## the aqueous cleavage of the W-O bond of WO2(OH)-OWO2OH (a cluster model of WO3) by H2PO4⁻, 3 further explicit waters, etchant at 1 mol/L, a path on which the metal first binds the new group
r²SCAN-D4/SMD//B3LYP-D4 results
remark: this method missed its lab check; includes the metal's uptake of water; the metal may hold too few waters; forms with a further bridge, which can be much lower, were left out
G_rel of the product complex (25 °C, reference: infinitely separated reactants): -61.4 kJ mol⁻¹

## aqueous-phase rupture of the Si–O linkage by H2O in aluminum silicate modeled as the cluster Si(OH)3-OAl(OH)2(H2O), 3 further explicit waters, in pure water, associative path
ωB97M-V/C-PCM//B3LYP-D4 results
remark: this method missed its lab check; includes the metal's uptake of water; the metal may hold too few waters; forms with a further bridge, which can be much lower, were left out
G_rel of the product complex (25 °C, reference: infinitely separated reactants): -6.0 kJ mol⁻¹

## aqueous cleavage of the Si-Sb bond of Si(OH)3-SbH2 (a cluster model of antimony-doped silicon) by HF, 3 further explicit waters, etchant at 1 mol/L, associative path
LC-ωPBE-D3(BJ)/SMD//B3LYP-D4 results
remark: this method missed its lab check
G_rel of the product complex (25 °C, reference: infinitely separated reactants): -83.9 kJ mol⁻¹

## W–O bond cleavage in WO2(OH)-OWO2OH (a cluster model of WO3) by F⁻ in aqueous solution, 4 further explicit waters, etchant at 1 mol/L, a path on which the metal first binds the new group
ωB97M-V/C-PCM//B3LYP-D4 results
remark: this method missed its lab check; includes the metal's uptake of water; the metal may hold too few waters; forms with a further bridge, which can be much lower, were left out
G_rel of the product complex (25 °C, reference: infinitely separated reactants): -103.4 kJ mol⁻¹